Computed values

With G0W0@ωB97X-D3(BJ)//ωB97X-D3(BJ), we obtain for gaseous Cu(OH)(iPr-amd) (name: (N,N'-diisopropylacetamidinato)(hydroxo)copper) (remark: not checked against measurements) a binding energy of the occupied level numbered 43 from the HOMO, degenerate sets counted once of 16.4 eV, a binding energy of the occupied level numbered 44 from the HOMO, degenerate sets counted once of 16.8 eV, a binding energy of the occupied level numbered 45 from the HOMO, degenerate sets counted once of 16.9 eV, a binding energy of the occupied level numbered 46 from the HOMO, degenerate sets counted once of 17.6 eV, a binding energy of the occupied level numbered 47 from the HOMO, degenerate sets counted once of 18.9 eV and a binding energy of the occupied level numbered 48 from the HOMO, degenerate sets counted once of 20.3 eV.